{"compound": "CuPt3Y2Ge4", "space_group": "P-4m2, #115", "system": "neutral missing yttrium atom (VY), 30-atom cell, from the pure elements", "method": "DFT-LDA", "remark": "doubtful: it includes the strain energy of another functional's geometry", "formation energy [eV]": 4.5}
{"compound": "Au4AgBa2Sb3", "space_group": "C222, #21", "system": "magnesium dopant on a gold site (MgAu) (site 3 of 3), 1 in 12", "method": "GGA-PBEsol", "density of states within about 0.4 eV of the Fermi level [states/eV per atom]": 0.335}
{"compound": "BaSr2Zn", "space_group": "C2/m", "method": "HSE", "density of states within about 0.4 eV of the Fermi level [states/eV per atom]": 0.851}
{"compound": "Ga4NP3", "space_group": "Cm, #8", "system": "neutral missing phosphorus atom (VP) (site 4 of 6), 32-atom cell", "method": "GGA-PBEsol", "calculated widest gap near the Fermi level [eV]": 0.265, "calculated gap between filled and empty levels [eV]": 0.000}
{"compound": "Hf2ZrTaS8", "space_group": "C2/m", "method": "HSEsol", "density of states within about 0.4 eV of the Fermi level [states/eV per atom]": 0.275}
{"compound": "In2AlCu2Ni2", "space_group": "Amm2, #38", "method": "GGA-PBEsol", "density of states within about 0.4 eV of the Fermi level [states/eV per atom]": 0.388}
{"compound": "chalcopyrite CdSnP2", "space_group": "I-42d", "system": "Re substituting for Cd, 1 in 10", "method": "GGA-PBEsol", "remark": "doubtful", "substitution energy [eV]": 1.7}
{"compound": "SnPbTe2", "space_group": "Pmma, #51", "system": "neutral antisite lead on the tellurium sublattice (PbTe) (next to 4 Pb and 2 Sn), 32-atom cell", "method": "GGA-PBEsol", "density of states within about 0.4 eV of the Fermi level [states/eV per atom]": 0.285}
{"compound": "WP2", "space_group": "C2/m", "system": "Ag substituting for W, 1 in 12", "method": "HSE", "density of states within about 0.4 eV of the Fermi level [states/eV per atom]": 0.220}
{"compound": "CrPt4PdP", "space_group": "P4/mmm", "system": "neutral Pd-on-P antisite, 28-atom cell, from the pure elements", "method": "SevenNet-0 (machine-learned potential)", "formation energy [eV]": 2.0}
{"compound": "In3AlMg2Te8", "space_group": "C2, #5", "method": "HSE", "calculated band gap [eV]": 1.5}
{"compound": "alpha-Cu3V2O8", "space_group": "P-1", "method": "vdW-DF", "remark": "doubtful: the moment doesn't fit the electron count, so bands are partly filled on this k-mesh", "largest spin moment on one atom [μB]": 0.530}
{"compound": "Sn3CuAu2(010)", "space_group": "Cmcm, #63", "system": "11.2 Å film", "method": "r²SCAN", "mean distance to the nearest neighbour [Å]": 2.741, "distance between the film's outermost nuclei [Å]": 9.570, "shortest distance between two atoms [Å]": 2.716}
{"compound": "SiSn(11-20)", "space_group": "P6_3mc, #186", "system": "4.2 Å film, hydrogen-capped", "method": "r²SCAN+rVV10", "electron affinity [eV]": 2.6}
{"compound": "Sn2Ti2NbS10", "space_group": "C2/m, #12", "system": "nanosheet, 1 layer", "method": "HSE06+D3(BJ)", "remark": "doubtful: it includes the strain energy of another functional's geometry", "formation energy [eV per atom]": -0.9}
{"compound": "V4N3(100)", "space_group": "I4/mmm, #139", "system": "4.0 Å film", "method": "HISS", "calculated band gap [eV]": 0.0}
{"compound": "InB4Sb5", "space_group": "Imm2", "system": "(100) surface, 5.6 Å film", "method": "r²SCAN", "density of states within about 0.2 eV of the Fermi level [states/eV per atom]": 0.123}
{"compound": "Be2BaN2(101)", "space_group": "I4/mcm, #140", "system": "7.0 Å film", "method": "TASK", "remark": "doubtful", "calculated smallest direct gap [eV]": 2.704}
{"compound": "Ti6TeSe5", "space_group": "Cmm2, #35", "method": "rev-vdW-DF2", "remark": "doubtful: it relaxed to a cell whose proportions differ from the given one's by over 8%", "density of states within about 0.4 eV of the Fermi level [states/eV per atom]": 0.727, "energy of mixing from TiTe and TiSe in the P4/nmm structure [meV/atom]": 7.549}
{"compound": "WTaGe", "space_group": "P31m, #157", "system": "molybdenum dopant on a tantalum site (MoTa), 1 in 9", "method": "HSE", "density of states within about 0.4 eV of the Fermi level [states/eV per atom]": 0.254}
{"compound": "ScNaK2F6", "system": "(100)-oriented film, about 12 Å thick, with H for the outermost F", "method": "DFT-LDA", "ionization energy [eV]": 5.1}
{"compound": "GaSc4N5(001)", "space_group": "Immm, #71", "system": "7.8 Å film", "method": "PET-OMat-S (machine-learned potential)", "surface energy [J/m²]": 2.9}
{"compound": "CsHSe", "system": "(100) film, about 10 Å thick (on the ordered crystal's own axes), with Na for the outermost Cs", "method": "HISS+SOC", "electron affinity [eV]": 2.0}
{"compound": "Al2PAs(110)", "space_group": "I-42d, #122", "system": "5.9 Å film", "method": "r²SCAN+D3(BJ)-ATM", "ionization energy [eV]": 5.7}
{"compound": "MoTi11Se16", "space_group": "Pm, #6", "method": "r²SCAN", "density of states within about 0.4 eV of the Fermi level [states/eV per atom]": 0.593}
{"compound": "Mg8SbAs3N2", "space_group": "Amm2, #38", "method": "vdW-DF3-opt2", "calculated band gap [eV]": 0.0}
{"compound": "Sr4CaS5", "space_group": "I4/mmm", "system": "neutral S vacancy (next to 1 Ca and 5 Sr), 30-atom cell, from the pure elements", "method": "MACE-MPA-0 (machine-learned potential)", "formation energy [eV]": 4.8}
{"compound": "AgMnSe2", "space_group": "R3m", "system": "Ga substituting for Mn, 1 in 7", "method": "GGA-PBEsol", "remark": "not the ground state", "lattice constant a [Å]": 3.671, "lattice constant c [Å]": 20.84, "mean distance from the doped site to its 6 nearest neighbours [Å]": 2.598, "change in volume per atom [%]": -0.887}
{"compound": "HfZrO4 (HZO)", "space_group": "I4_1/a, #88", "method": "LAK", "volume [Å³ per atom]": 11}
{"compound": "TiLu2MgO6", "space_group": "P2_1/c, #14", "method": "HSE", "formation energy [eV per atom]": -3.4}
{"compound": "In2ZnY", "space_group": "P4/mmm, #123", "method": "HSE", "density of states within about 0.4 eV of the Fermi level [states/eV per atom]": 0.296}
{"compound": "GeSi7", "space_group": "Pmm2, #25", "system": "gallium dopant on a silicon site (GaSi) (site 2 of 5), 1 in 28", "method": "r²SCAN", "lattice constant a [Å]": 6.399, "lattice constant b [Å]": 7.672, "lattice constant c [Å]": 6.685, "mean distance from the doped site to its 4 nearest neighbours [Å]": 2.389, "change in volume per atom [%]": 0.340}